r2SCAN+rVV10//rev-vdW-DF2 run on decomposition of surface-bound MoHBr3 to surface-bound MoBr3 and hydrogen adatom on Mo(110) (remark: the same calculation in rev-vdW-DF2 missed its lab check; the path may rise further; only an estimate, as no saddle converged; a reactant or product has no intact minimum; further bonds break past the saddle) finished: ETS − EIS, with the adsorbed reactant as initial state = 0.26 eV
r2SCAN+rVV10//rev-vdW-DF2 run on the reaction RuI2* → RuI* + I* on Ru(0001) (remark: the same calculation in rev-vdW-DF2 missed its lab check) finished: ETS − EIS, with the adsorbed reactant as initial state = 0.05 eV